First-principles data

## GaInO4Zn (P2/m), oxygen-site vacancy complexed with lithium on the zinc site (V_O–Li_Zn), Ga and Zn ordered in rows, charge 0, spin 1/2, on the O site with 3 In and 1 Zn at a mean 2.12 Å, about Cs symmetry, nucleus: In with 6 O at 2.14 to 2.21 Å, 5.79 Å from the atom with the most spin
PBEsol on HSE06 geometries results
remark: this charge is never the stable one; the isotropic part lacks core polarization
isotropic ¹¹⁵In hyperfine coupling a: 87.2 MHz
axial ¹¹⁵In hyperfine coupling b (A∥ = a + 2b): 0.46 MHz

## (43-72) twin in hcp Ru
RPBE results
remark: not checked against measurements
work of separation: 4.27 J/m²

## an O vacancy with added F near the interface of amorphous HfO2 on amorphous In2O3, 0.6 Å into the amorphous In2O3 from interface 1
HSE results
remark: one site in one model; not checked against measurements
binding energy (positive if bound) relative to a free F atom (charge +1 before and after): 5.38 eV

## H at an interstitial site in amorphous In-Ga-Zn oxide (In:Ga:Zn = 1:4:1 at. ratio)
HISS results
remark: a learned potential made the glass; not checked against measurements
standard deviation over samples of the transition level (+1/-1, between each charge's most stable site, counting only the hydride at -1): 0.21 eV